r²SCAN run on CaMg2Au4Al (space group R-3m) finished: bulk modulus = 68 GPa
r²SCAN run on ordered Ba0.0625Sr0.875Ca0.0625 (space group P4/mmm) finished: mean Bader charge (Ba) = 0.34 e, mean Bader charge (Sr) = 0.08 e, mean Bader charge (Ca) = -1.48 e
r²SCAN run on scandium uranium sulfide (Sc3US6) (space group P2_1/m) finished: electron mass (along b) = 0.86 m_e, electron mass (at 11° from a) = 16 m_e, electron mass (at 11° from the normal to the ab plane) = 37 m_e
r2SCAN+rVV10 run on actinium rhodium platinum bromide (Ac4RhPtBr2) (space group P2/m) finished: volume = 34 Å³/atom